r2SCAN+rVV10 gives a capacitor at V = 0 (film: wurtzite AlN (0001), both electrodes: TiN (111) with Ti termination) (8 cation planes thick, rock-salt TiN strained to fit the film, abrupt single-domain model, with 1/3 N added for each outermost cation at its top interface, polarized away from the top interface, at the interface that the polarization points away from) (remark: not checked against measurements) a vertical distance between the outermost film cations and the electrode's surface plane of 2.57 angstrom, a Δz_buckling (first electrode layer) of 0.00 angstrom, a QTAIM charge per unit area on the closer half of the electrode of 9.90 e/nm², an avg. Bader charge, outermost film N of -2.00 e and a z(outermost N) − z(outermost cations) in the film (z pointing outward) of 2.13 angstrom.